{"compound": "Y2BiSbO8", "space_group": "Cmmm", "method": "hybrid DFT (HSE06)", "calculated gap between filled and empty levels [eV]": 1.903}
{"compound": "CdHg4Te5", "space_group": "Imm2", "system": "(100) surface, 9.2 Å film", "method": "vdW-DF3-opt1", "remark": "doubtful: the cells may differ in a second way, such as a distortion that only some of them made, so their differences needn't come from the stated change", "ionization potential [eV]": 5.13}
{"compound": "PtN2", "space_group": "Pa-3", "system": "Ge substituting for N, 1 in 16", "method": "DFT (PBEsol)", "remark": "doubtful", "net spin moment of the cell [μB]": 0.272, "largest spin moment on one atom [μB]": 0.060}
{"compound": "Ca3Pt4Ga2", "space_group": "C2/m", "system": "(001) surface, 16.9 Å film", "method": "DFT (PBEsol)", "calculated band gap [eV]": 0.00}
{"compound": "LiFeO3", "space_group": "Pnna", "system": "(100) surface, 4.8 Å film", "method": "DFT (r2SCAN)", "remark": "not the ground state", "electron affinity [eV]": 6.37}
{"compound": "scheelite-type O4VY", "system": "W dopant on a vanadium site, 1 of 4 replaced", "method": "DFT (LDA)", "net spin moment of the cell [μB]": 1, "largest spin moment on one atom [μB]": 0.338}
{"compound": "InSb", "space_group": "P3m1", "system": "Mn dopant on an In site, 1 of 18 replaced", "method": "DFT (r2SCAN)", "lattice constant a [Å]": 4.603, "lattice constant c [Å]": 7.601, "mean distance from the doped site to its 4 nearest neighbours [Å]": 2.720, "change in volume per atom [%]": -0.982}
{"compound": "O4RhScZn", "space_group": "Imma", "system": "Ru dopant on a Rh site, 1 of 4 replaced", "method": "DFT (r2SCAN)", "substitution energy [eV]": 0.25}
{"compound": "Mg3MoN3", "space_group": "Cmcm", "system": "(001) surface, 11.1 Å film", "method": "DFT (r2SCAN)", "surface energy [J/m²]": 1.03}
{"compound": "(10-10) hexagonal CdTe surface", "system": "film 4.0 angstroms in thickness", "method": "DFT (LDA)", "ionization potential [eV]": 5.62, "experimental value": "CdTe (F-43m): ionisation energy 5.78 eV"}
{"compound": "MgPbSn2Te4", "space_group": "P2/m", "method": "hybrid DFT (HSE06)", "calculated widest gap near the Fermi level [eV]": 0.241, "calculated gap between filled and empty levels [eV]": 0.241}
{"compound": "Ag5Al", "system": "(11-20)-oriented film, parent-cubic {110} orientation, thickness of about 9 Å, with replacement of the outermost silver by cadmium", "method": "HISS", "work function [eV]": 4.06}
{"compound": "(001) Ca2HN surface", "space_group": "Fd-3m", "system": "film 12.5 angstroms in thickness", "method": "DFT (LDA)", "ionization potential [eV]": 3.44}
{"compound": "(010) AlTi surface", "space_group": "Pmma", "system": "film 5.8 angstroms in thickness", "method": "r2SCAN+D3(BJ)-ATM", "work function [eV]": 4.04}
{"compound": "(100) Mo5Ta3 surface", "space_group": "I4mm", "system": "film 4.5 angstroms in thickness", "method": "hybrid DFT (HSE06)", "calculated band gap [eV]": 0.00}
{"compound": "AlGeP", "space_group": "P3m1", "method": "SCAN", "mean electron mass [electron masses]": 0.35}